Calculations on interstitial F in ZrO2 (P42/nmc) with HSE06 (remark: a lower state may be missing; a further charge may be stable; this method missed its lab check) yield a most positive stable charge of 3 e and a lowest charge state that is stable of -1 e.
Calculations on a Cl interstitial defect ($\mathrm{Cl_{i}}$) in 2H-tungsten disulfide (No. 194) with r2SCAN+rVV10 with HSE06 band edges (remark: a lower state may be missing) yield a most positive stable charge of 1 e and a lowest charge state that is stable of -1 e.
With DD-RSH-CAM, we obtain for a Pb atom occupying a C lattice site ($\mathrm{Pb_{C}}$) in 4H-silicon carbide (at the 2b Wyckoff position with 4 Si nearest neighbours, average distance 1.88 Å) a most positive stable charge of 3 e and a lowest charge state that is stable of 0.00 e.
Calculations on an Y atom occupying a Cu lattice site ($\mathrm{Y_{Cu}}$) in cuprite copper(I) oxide with r2SCAN with HSE06 band edges (remark: a further charge may be stable) yield a most positive stable charge of 2 e and a lowest charge state that is stable of 1 e.
Calculations on interstitial Cl in InAl7N8 (Cm) (an ordered alloy) with HSE06 (remark: a lower state may be missing; this method missed its lab check) yield a most positive stable charge of 1 e and a lowest charge state that is stable of -1 e.
With DD-RSH-CAM, we obtain for a P atom occupying a Mo lattice site ($\mathrm{P_{Mo}}$) in 2H-molybdenum diselenide (remark: a charge may not be stable; this method missed its lab check) a most positive stable charge of 1 e and a lowest charge state that is stable of -1 e.
Calculations on a Ce atom occupying an In lattice site ($\mathrm{Ce_{In}}$) in hexagonal indium nitride with r2SCAN with HSE06 band edges (remark: a further charge may be stable; this method missed its lab check) yield a most positive stable charge of 1 e and a lowest charge state that is stable of 0.00 e.
With r2SCAN with HSE06 band edges, we obtain for a Mg interstitial defect ($\mathrm{Mg_{i}}$) in baddeleyite-type hafnia (remark: the carriers may be the host's own; a lower state may be missing; a further charge may be stable) a most positive stable charge of 2 e and a lowest charge state that is stable of 1 e.
Calculations on interstitial Al in γ-InSe (R3m) with DD-RSH-CAM (remark: a lower state may be missing; a further charge may be stable; a charge may not be stable; the guest may have taken a host atom's site; this method missed its lab check) yield a most positive stable charge of 1 e.
Calculations on an Al interstitial defect ($\mathrm{Al_{i}}$) in bixbyite indium(III) oxide with HSE06 (remark: a further charge may be stable; a lower state may be missing; this method missed its lab check) yield a most positive stable charge of 3 e and a lowest charge state that is stable of 0.00 e.
Calculations on a Cu atom occupying an Al lattice site ($\mathrm{Cu_{Al}}$) in magnesium aluminate spinel (No. 227) with r2SCAN with HSE06 band edges (remark: the carriers may be the host's own; a charge may not be stable; this method missed its lab check) yield a most positive stable charge of 2 e.
With HSE06, we obtain for a Ge atom occupying a Ti lattice site ($\mathrm{Ge_{Ti}}$) in anatase titanium dioxide (remark: the carriers may be the host's own; a charge may not be stable) a most positive stable charge of 2 e.
With r2SCAN with HSE06 band edges, we obtain for B on N's site in Ta3N5 (Cmcm) (on the 4c site with 4 Ta neighbours at a mean 2.14 Å) (remark: a lower state may be missing; a further charge may be stable) a most positive stable charge of 6 e.
Calculations on a Li interstitial defect ($\mathrm{Li_{i}}$) in cubic lanthana with DD-RSH-CAM (remark: a lower state may be missing; this method missed its lab check) yield a most positive stable charge of 1 e and a lowest charge state that is stable of 0.00 e.
With DD-RSH-CAM, we obtain for an Au interstitial defect ($\mathrm{Au_{i}}$) in molybdenite (molybdenum disulphide) (No. 194) (remark: a lower state may be missing; this method missed its lab check) a most positive stable charge of 1 e and a lowest charge state that is stable of -1 e.
With HSE06, we obtain for interstitial Cr in As2Se3 (C2/m) (remark: a lower state may be missing; a charge may not be stable; this method missed its lab check) a most positive stable charge of 3 e.